DFT results

| crystal | symmetry | case | theory | remark | result | lab value |
|---|---|---|---|---|---|---|
| Mg2GeSiN4 | I-4 | neutral v_Si, 40 atoms/cell | revTPSS | - | theoretical widest gap near the Fermi level 1.768 eV; theoretical gap between filled and empty levels 0.642 eV | - |
| anti-K2NiF4-type Ca4As2O | - | Sn_As, dopant: Sn, 10% | PBE0 | doubtful | theoretical widest gap near the Fermi level 1.094 eV | - |
| AgSbBr4 | P2/m | neutral O_i, 24 atoms/cell | DFT-LDA | - | theoretical widest gap near the Fermi level 0.975 eV; theoretical gap between filled and empty levels 0.771 eV | - |
| Mo2SSe3 | P3m1 | - | HSE06 hybrid DFT | - | theoretical widest gap near the Fermi level 1.183 eV; theoretical gap between filled and empty levels 1.183 eV | - |
| W2SSe3 | P3m1 | As substituting for S, 1 in 4 | PBE+D3(BJ) | - | theoretical widest gap near the Fermi level 0.516 eV; theoretical gap between filled and empty levels 0.000 eV | - |
| In2GaAlO6 | R3 | Sn substituting for Ga, 1 in 4 | revPBE | - | theoretical widest gap near the Fermi level 1.979 eV; theoretical gap between filled and empty levels 0.000 eV | - |
| InGa3Al2N6 | P-4m2 | - | PBE+D3 | - | theoretical widest gap near the Fermi level 1.551 eV; theoretical gap between filled and empty levels 1.551 eV | - |
| HT-clinoenstatite MgSiO3 | - | - | HSE06@PBE | - | theoretical widest gap near the Fermi level 6.591 eV; theoretical gap between filled and empty levels 6.591 eV | MgSiO3 (enstatite, Pbca): band gap 8.8 eV (300 K, normal-incidence specular reflectance) |